Computed values

Task: estimate the RPBE ΔSCF on r2SCAN+rVV10 geometries result for a surface Ru atom (bonded to 9 Ru, and to O of the adsorbate; level with the adsorbate-free surface's top heavy atom; one of 3 alike) beside the adsorbed product of the step Cu(acac)2 → Cu(acac)* + acac* on bare Ru(0001) surface (coverage 0.99 per nm²) (remark: its lab check passed, but had no case like this; the product may have lower forms).
Answer: core-level Ru 3d5/2 binding energy (from the Fermi level, calibrated to one measured line) 279.90 eV and core-level Ru 3d5/2 binding-energy shift (relative to the substrate's own line) -0.10 eV